Computed values

crystal	space group	system	method	remark	energy of substitution [eV]
Zr2AgIn	I4/mmm, tetragonal	substitutional lead on the indium site, 1 in 8	r2SCAN	-	0.12
NaFeO2	Pc	F substituting for O (site 2 of 2), 1 in 16	r2SCAN+rVV10	doubtful: it includes the strain energy of another functional's geometry	-0.16
NiAu7	Fm-3m, cubic	substitutional platinum on the gold site (next to 10 Au and 2 Ni), 1 in 28	HSE06	-	-0.03
CsRbAg2ZrTe4	P2, monoclinic	substitutional phosphorus on the tellurium site (site 1 of 2), 1 in 16	r2SCAN	-	1.75
V2CrCo	P4/mmm, tetragonal	substitutional iron on the cobalt site, 1 in 8	SevenNet-l3i5 (machine-learned potential)	-	-0.22
HfTa2Nb3N6	P-6m2, hexagonal	substitutional oxygen on the nitrogen site (next to 6 Nb), 1 in 24	r2SCAN	-	-0.88
titanite-type CaGe2O5	C2/c	Cr substituting for Ge (6-fold site), 1 in 8	PBEsol	-	-0.33
scheelite-type BaMoO4	I41/a	Mn substituting for Mo, 1 in 4	r2SCAN	doubtful	3.62
MgHg3ZnTe5	Cm, monoclinic	substitutional selenium on the tellurium site (site 3 of 5), 1 in 15	PBEsol	doubtful: it relaxed to a cell whose proportions differ from the given one's by over 8%	-0.07
TiGeO4	Pmmm, orthorhombic	substitutional hafnium on the titanium site (site 1 of 2), 1 in 8	HSE06	-	-0.50
NbTe5	Cmcm, orthorhombic	substitutional tantalum on the niobium site, 1 in 6	r2SCAN+D3(BJ)	-	0.36
V6RhGa	Pm-3	Ag substituting for Rh, 1 in 4	PET-OMat-S (machine-learned potential)	-	2.37
Nb5BSi3	P6_3/mcm, hexagonal	substitutional gallium on the boron site, 1 in 4	PBEsol	-	2.02
Ga3Al5P5Sb3	Pmm2, orthorhombic	substitutional silicon on the aluminum site (site 2 of 5), 1 in 10	PET-MAD-S 1.6 (machine-learned potential)	-	1.34
Hf2S	P63/mmc	Mn substituting for Hf, 1 in 16	HSE06	-	0.88
VCuAl	P4/nmm, tetragonal	substitutional tungsten on the vanadium site, 1 in 8	PBEsol	-	0.30